Simulation summary

DFT-HSE06 gives Cs2HgGeCl6 (Fm-3m) a heat of formation of -1.32 eV atom⁻¹.